Calculated properties

Within G0W0@ωB97X-D3(BJ)//ωB97X-D3(BJ), gaseous Ti(O)H2 (name: dihydridooxotitanium) (remark: not checked against measurements) is found to have a binding energy of occupied level 1 (counted from the highest, with levels of like energy grouped) of 10.7 eV, a binding energy of occupied level 2 (counted from the highest, with levels of like energy grouped) of 11.4 eV, a binding energy of occupied level 3 (counted from the highest, with levels of like energy grouped) of 12.6 eV, a binding energy of occupied level 4 (counted from the highest, with levels of like energy grouped) of 12.7 eV and a binding energy of occupied level 5 (counted from the highest, with levels of like energy grouped) of 27.6 eV.
Within G0W0@ωB97X-D3(BJ)//ωB97X-D3(BJ), gaseous WF5(OSiMe3) (name: pentafluoro(trimethylsiloxo)tungsten) (remark: not checked against measurements) is found to have a binding energy of occupied level 1 (counted from the highest, with levels of like energy grouped) of 11.7 eV, a binding energy of occupied level 2 (counted from the highest, with levels of like energy grouped) of 13.6 eV, a binding energy of occupied level 3 (counted from the highest, with levels of like energy grouped) of 14.1 eV, a binding energy of occupied level 4 (counted from the highest, with levels of like energy grouped) of 14.3 eV, a binding energy of occupied level 5 (counted from the highest, with levels of like energy grouped) of 14.5 eV and a binding energy of occupied level 6 (counted from the highest, with levels of like energy grouped) of 14.5 eV.
Within G0W0@ωB97X-D3(BJ)//ωB97X-D3(BJ), gaseous AlMe(CF3) (name: methyl(trifluoromethyl)aluminium) (remark: not checked against measurements) is found to have a binding energy of occupied level 1 (counted from the highest, with levels of like energy grouped) of 8.5 eV, a binding energy of occupied level 2 (counted from the highest, with levels of like energy grouped) of 10.8 eV, a binding energy of occupied level 3 (counted from the highest, with levels of like energy grouped) of 11.3 eV, a binding energy of occupied level 4 (counted from the highest, with levels of like energy grouped) of 13.0 eV, a binding energy of occupied level 5 (counted from the highest, with levels of like energy grouped) of 13.6 eV and a binding energy of occupied level 6 (counted from the highest, with levels of like energy grouped) of 14.5 eV.
gaseous BO (name: boron monoxide) was studied in G0W0@ωB97X-D3(BJ)//ωB97X-D3(BJ) (remark: not checked against measurements), where its binding energy of occupied level 1 (counted from the highest, with levels of like energy grouped) equals 13.2 eV, its binding energy of occupied level 2 (counted from the highest, with levels of like energy grouped) equals 13.9 eV, its binding energy of occupied level 3 (counted from the highest, with levels of like energy grouped) equals 15.7 eV, its binding energy of occupied level 4 (counted from the highest, with levels of like energy grouped) equals 16.1 eV and its binding energy of occupied level 5 (counted from the highest, with levels of like energy grouped) equals 31.2 eV.
gaseous InCl(NMe2)2 (name: chlorobis(dimethylamido)indium) was studied in G0W0@ωB97X-D3(BJ)//ωB97X-D3(BJ), where its binding energy of occupied level 1 (counted from the highest, with levels of like energy grouped) equals 8.1 eV.
gaseous SnHMe (name: hydrido(methyl)tin) was studied in G0W0@ωB97X-D3(BJ)//ωB97X-D3(BJ), where its binding energy of occupied level 1 (counted from the highest, with levels of like energy grouped) equals 8.4 eV.
Within G0W0@ωB97X-D3(BJ)//ωB97X-D3(BJ), gaseous ReO2Br (name: bromodioxorhenium) (remark: not checked against measurements) is found to have a binding energy of occupied level 1 (counted from the highest, with levels of like energy grouped) of 9.5 eV, a binding energy of occupied level 2 (counted from the highest, with levels of like energy grouped) of 12.2 eV, a binding energy of occupied level 3 (counted from the highest, with levels of like energy grouped) of 12.3 eV, a binding energy of occupied level 4 (counted from the highest, with levels of like energy grouped) of 12.5 eV, a binding energy of occupied level 5 (counted from the highest, with levels of like energy grouped) of 12.9 eV and a binding energy of occupied level 6 (counted from the highest, with levels of like energy grouped) of 13.8 eV.
Within G0W0@ωB97X-D3(BJ)//ωB97X-D3(BJ), gaseous As(NH2)(NHtBu)2 (name: aminobis(tert-butylamino)arsine) is found to have a binding energy of occupied level 1 (counted from the highest, with levels of like energy grouped) of 7.8 eV, a binding energy of occupied level 2 (counted from the highest, with levels of like energy grouped) of 9.0 eV, a binding energy of occupied level 3 (counted from the highest, with levels of like energy grouped) of 9.9 eV, a binding energy of occupied level 4 (counted from the highest, with levels of like energy grouped) of 10.3 eV, a binding energy of occupied level 5 (counted from the highest, with levels of like energy grouped) of 11.5 eV and a binding energy of occupied level 6 (counted from the highest, with levels of like energy grouped) of 12.0 eV.